rev-vdW-DF2 run on Cl-terminated Si(001)-(2×1), band of the antisymmetric deformation of GeH3 bonded to Ge (2 modes per cell) at the reacting site after the step GeH4(g) + Cl* → GeH3* + HCl(g) (at a surface Ge atom next to Si), cell area 2.4 nm² (remark: the product may have lower forms) finished: intensity-weighted band centre (harmonic) = 838 cm-1